otherwise H-covered Si(001)-2×1, with its top layer of Ge, band of the antisymmetric stretch of H bonded to B and Ge (mixed with the symmetric stretch of H bonded to B and Ge; one mode per cell) at the reacting site after the step B2H6(g) → BH3* + BH3(g) (at the two atoms of one dimer (bare Ge and bare Ge)), 2.4 nm² cell / rev-vdW-DF2 (remark: not checked against measurements; the product may have lower forms) / absolute IR intensity A per cell (E-field perpendicular to the surface) 19 km/mol
clean β-Si3N4(0001) surface, band of the twist of CH2 bonded to C and N (the lower in wavenumber of 2 such; one mode per cell) at the reacting site after the step Hf(NEtMe)4 → Hf(NEtMe)3* + NEtMe*, 1.5 nm² cell / rev-vdW-DF2 (remark: not checked against measurements; the product may have lower forms) / absolute IR intensity A per cell (E-field perpendicular to the surface) 0.3 km/mol
AlN(10-10), with one NH2 on each top Al and one H on each top N, band of the bend of NH bonded to three Al (the 4th highest in wavenumber of 4 such; one mode per cell) at the reacting site after the step N-H* + SiMe3(NMe2) → N-SiMe3* + HNMe2, 0.9 nm² cell / rev-vdW-DF2 (remark: not checked against measurements; the product may have lower forms) / absolute IR intensity A per cell (E-field perpendicular to the surface) 64 km/mol
α-cristobalite SiO2(101) surface with 4.9 single silanol groups per nm², band of the antisymmetric deformation of CH3 bonded to N (mixed with the umbrella of CH3 bonded to N; 8 modes per cell) at the reacting site after the step O-H* + SiMe2(NMe2)2 → O-SiMe(NMe2)2* + CH4, 1.6 nm² cell / rev-vdW-DF2 (remark: not checked against measurements; the product may have lower forms) / absolute IR intensity A per cell (E-field perpendicular to the surface) 19 km/mol
surface-hydroxylated α-Al2O3(0001) with bridge-bonded OH at an areal density of 15.3 nm⁻², band of the O-H stretch of weakly hydrogen-bonded OH bonded to two Al (the lower in wavenumber of 2 such; one mode per cell) at the reacting site after the step O-H* + MoOCl4 → O-MoOCl3* + HCl, 1.4 nm² cell / r²SCAN+rVV10 (remark: not checked against measurements; the product may have lower forms) / absolute IR intensity A per cell (E-field perpendicular to the surface) 78 km/mol
OH-covered monoclinic HfO2(-111) (2.3 terminal OH nm⁻², 2.3 bridging OH nm⁻²), band of the bend of OH bonded to Hf (mixed with the torsion of OH bonded to Hf; 2 modes per cell) at the reacting site before the step Mo(CO)6 → Mo(CO)5* + CO, 1.3 nm² cell / DFT-PBEsol (remark: not checked against measurements; less sure, as it couples to atoms that were held; rough, from few k-points) / IR intensity per cell summed over both in-plane directions 190 km/mol
GaN(0001) with Ga on-top site coverages θ(NH2) = 0.75 and θ(NH3) = 0.25, band of the torsion of NH2 bonded to Ga (the 3rd highest in wavenumber of 4 such; 3 modes per cell), 1.0 nm² cell / DFT-PBEsol (remark: not checked against measurements; the slab has an unscreened polarization field; rough, from few k-points) / IR intensity per cell summed over both in-plane directions 590 km/mol
Ge(100)-(2×1), with one OH and one H on each dimer, and every OH on the same side of the row, band of the bend of GeH bonded to three Ge (the higher in wavenumber of 2 such; one mode per cell) at the reacting site after the step O-H* + Hf(NMe2)4 → O-Hf(NMe2)3* + HNMe2, 1.3 nm² cell / DFT-PBEsol (remark: not checked against measurements; the product may have lower forms) / absolute IR intensity A per cell (E-field perpendicular to the surface) 0.3 km/mol
clean (0001) surface of ruthenium, band of the rock of CH3 bonded to N (mixed with the antisymmetric N-C stretch of CH3 bonded to N; the 3rd highest in wavenumber of 4 such; 2 modes per cell) at the reacting site after the step Hf(NMe2)4 → Hf(NMe2)3* + NMe2*, 1.0 nm² cell / rev-vdW-DF2 (remark: not checked against measurements; the product may have lower forms) / absolute IR intensity A per cell (E-field perpendicular to the surface) 0.1 km/mol